DFT results

orthorhombic ScZr₄In (No. 65) was studied in GGA-PBEsol, where its compression modulus equals 88 GPa. monoclinic cobalt(II) niobate (No. 12) was studied in PBEsol+SOC, where its highest spin magnetic moment among all atomic sites equals 2.605 μB and its max. abs. orbital moment on a single atom equals 0.230 μB.